Calculated properties

When cadmium bromide (CdBr2) (Fm-3m, #225) is calculated with WC, the calculated direct band gap is 1.082 eV. When CdBr2 (R-3m) is measured, the band gap is 4.47 eV.
When NiZrF6 (Fm-3m) (+0.75% biaxial strain in the (001) plane) is calculated with r2SCAN, the highest spin magnetic moment among all atomic sites is 1.785 μB, the E(ε) − E(0) is 1.330 meV per atom and the average in-plane stress (σxx + σyy)/2 (tensile > 0) is 1.738 GPa.
When Mo3Pt2Cu3 (P-4m2, #115) is calculated with r2SCAN, the volume is 14.1 Å³/atom.
We ran SCAN0 on InGa3Sb3As (Pmm2, #25) (+1.5% [100] uniaxial strain, lateral dimensions fixed) and found that its calculated band gap is 0.17 eV.
When In2Ga2TeSe5 (Cm) is calculated with r2SCAN+D3(BJ) (remark: doubtful), the hole effective mass (harmonic mean over directions) is 0.756 m_e.
When CdBi2Te2Se2 (C2, #5) is calculated with HSE06, the D_calc is 6.989 g/cm³, the mean nearest-neighbour distance is 2.806 Å, the lattice parameter along the a axis is 8.702 Å, the b is 9.177 Å, the length of lattice vector c is 7.087 Å and the β angle of the conventional unit cell is 127.6 degrees.
When Cu2Ga2SO3 (Cm, #8) (using the Cu2In2SO3 cell parameters) is calculated with PBEsol, the lowest optical phonon frequency at Γ (imaginary shown as negative) is -78.56 cm-1.
We ran PBEsol on TiNb2Sn (Ama2, #40) and found that its DOS near EF (about ±0.2 eV) is 1.517 states/eV per atom.
We ran PBEsol on CsRbLi4BiSb (Pmm2, #25) (remark: doubtful) and found that its hole effective mass (harmonic mean over directions) is 0.256 m_e.
When Ge5S4Se (R-3m, #166) is calculated with vdW-DF-cx, the calculated band gap is 0.00 eV.
We ran PBEsol on thallium(I) nitrate (TlNO3) (R3m, #160) and found that its B0 is 18 GPa. In the lab, TlNO3 (Pnma) shows a bulk modulus of 23.5 GPa.
We ran PBEsol on Zn5Ge (C2/m, #12) and found that its DOS near EF (about ±0.2 eV) is 0.277 states/eV per atom.
We ran SevenNet-0 (machine-learned potential) on Sn5S2Te3 (Cm, #8) ((001) plane strained biaxially by +2%) and found that its E(ε) − E(0) is -1.418 meV per atom.
We ran r2SCAN on Ba4SbICl4 (Cm, #8) (ε_[010] = +0.5%, uniaxial) and found that its static dielectric constant ε0 is 9.3.
When Cd3ZnTe4 (R3m, #160) is calculated with BLYP, the hole effective mass (harmonic mean over directions) is 0.149 m_e.
We ran r2SCAN on 2H delafossite copper aluminum oxide and found that its lowest optical phonon frequency at Γ (imaginary shown as negative) is 76.78 cm-1, its mean phonon thermal conductivity κph at a temperature of 300 K is 64.83 W/m·K, its 300 K lattice thermal conductivity (LTC) transverse to the c axis is 57.24 W/m·K, its lattice thermal conductivity in the c direction at 300 K is 80.02 W/m·K and its isotopically pure lattice thermal conductivity κ_pure at 300 K, averaged over x, y and z is 65.82 W/m·K. When CuAlO2 (delafossite, R-3m) is measured, the thermal conductivity is 3.5 W/(m K) (298 K, bulk material) and the thermal conductivity is 3.5 W/(m K) (298 K).